{"formula": "VTaPtS₆", "case": "2D slab", "xc": "WC", "density of states within about 0.2 eV of the Fermi energy [states/eV per atom]": 0.536, "spin polarisation in the vicinity of the Fermi level [%]": 98.05, "maximum local spin moment [Bohr magnetons]": 1.400}
{"formula": "Zr₂PbBaO₆", "sg": "#25", "xc": "PBEsol+U", "CBM effective mass [m₀]": 0.68}